Computed values

According to r2SCAN, tetragonal HfZrNi2Si4 (space group P4mm, #99) has a cell length a of 3.676 Å, a c lattice constant of 8.865 Å, a density ρ of 6.922 g/cm^3, a mean nearest-neighbour distance of 2.484 Å, a shortest Zr nearest-neighbour distance of 2.784 Å and a maximum first-shell bond length around zirconium of 2.985 Å.
At the r2SCAN+rVV10 level, W4SeTe7 (space group Pm) (+0.8% uniaxial strain along [100]) shows an electron effective mass m* of 0.58 m_0.
At the r2SCAN level, Rb2Pb2AsP (space group R3m) (on the lattice of Cs2Pb2AsP) shows a harmonic mean of the directional hole effective masses of 0.494 m_0.
According to rVV10, monoclinic SiSTe (space group P2/m, #10) has a bulk elastic modulus of 37 GPa.
According to PBEsol, orthorhombic AsTaO4 (space group Cmc21, #36) has an atomic volume of 13 Å^3/atom.
According to LDA, SnSbSe2 (space group P21/m) (-0.5% biaxial strain in the (001) plane) has an electronic DOS in a window of about ±0.2 eV centered on the Fermi energy of 0.190 states/eV per atom.
At the PBEsol level, hexagonal SrIr3Ga2 (space group P6/mmm, #191) (+3.38% shear strain between [1-100] and [11-20]) shows a strain-induced change in total energy of 5.171 meV/atom and a shear component of the stress tensor of 2.772 GPa.
At the r2SCAN level, rhombohedral ScBi2FeO6 (space group R-3, #148) (remark: doubtful) shows an electron effective mass m* of 1.91 m_0.
At the LDA level, tetragonal ordered GaP0.875Sb0.125 (space group I-42m, #121) (-1.6% biaxial strain in the (001) plane) shows a theoretical minimum direct energy gap of 1.174 eV.
At the HSE06 level, monoclinic Ca4Pd3PtZn2 (space group C2, #5) shows an electronic DOS in a window of about ±0.2 eV centered on the Fermi energy of 0.324 states/eV per atom.
According to PBEsol, orthorhombic TlSbF8 (space group Amm2, #38) has an electron effective mass m* of 0.37 m_0.
According to vdW-DF-cx, tetragonal SrRhIrGe2 (space group I-4m2, #119) (+0.5% biaxial strain in the (110) plane) has an electronic DOS in a window of about ±0.2 eV centered on the Fermi energy of 0.282 states/eV per atom, a strain-induced change in total energy of 0.692 meV/atom and a mean in-plane stress (negative in compression) of 1.114 GPa.
At the HSE06 level, Be2Si2BiAs3 (space group C2) shows an atomic volume of 21 Å^3/atom.
At the r2SCAN level, tetragonal HfTiZr4Si4 (space group P4/m, #83) (remark: doubtful) shows an electronic DOS in a window of about ±0.2 eV centered on the Fermi energy of 0.819 states/eV per atom.
According to r2SCAN, cubic PbSiCl6 (space group Fm-3m, #225) has an atomic volume of 33 Å^3/atom.
At the PBEsol level, tetragonal PtSn2 (space group I4/mcm, #140) shows a ΔH_f of -0.4 eV per atom.